Computed values

compound & symmetry & system & theory & remark & result \\
\hline
La2NdCuAl2O9 & P-3c1 & - & r²SCAN & - & enthalpy of formation -3.12 eV/atom \\
ZnSiTeO6 & P42nm & - & r²SCAN & - & enthalpy of formation -1.74 eV/atom \\
LiMgAlTeO$_6$ & R3, rhombohedral & - & HSE & - & calculated smallest direct band-gap energy E$_g$,dir 5.55 eV \\
InAlP2 & Pmc21 & - & HSE06 with spin-orbit coupling where it matters, averaged at 300 K, over all directions & - & avg. m$_h$* at the HSE06 level 0.57 mₑ \\
VCoB$_3$ (170) & Cmcm, orthorhombic & no spin & GGA-PBEsol & - & surface energy σ 3.13 J/m^2 \\
Hg2CdSeS2 & Imm2 & - & HSE & - & enthalpy of formation -0.43 eV/atom \\
NiInRh₂O₆ & R3, #146 & - & r²SCAN & - & atomic volume 10.8 Å³ per atom \\
KB$_4$C$_2$N$_3$ & Amm2, orthorhombic & - & r²SCAN & - & modulus of rigidity (G) 58 GPa; E-modulus 145 GPa \\
Sc$_8$Hf$_2$N$_9$ & P$\bar{1}$, triclinic & - & r²SCAN & - & bulk elastic modulus 200 GPa \\
YPt2Al & P63/mmc & (10-13) surface & r²SCAN & - & surface energy σ 1.46 J/m^2 \\
Fe$_7$Rh$_6$ & R$\bar{3}$, rhombohedral & - & r²SCAN & - & enthalpy of formation -0.23 eV/atom \\
GdSb$_{17}$As$_6$S$_{36}$ & Pm, monoclinic & - & r2SCAN+rVV10 & the magnetic order is undecided & magnetic moment per atom 0.12 μ_B/atom \\